| Crystal | Theory | Remark | Energy change of the surface reaction, each species adsorbed on its own [eV] |
|---|---|---|---|
| Al(CH2CHCH2)Cl* → Al(CH2CHCH2)* + Cl* on Al/Co-terminated CoAl(110) | r2SCAN+rVV10//rev-vdW-DF2 | this method puts whole depositions too far uphill; the slab's lower magnetic state isn't used | -0.01 |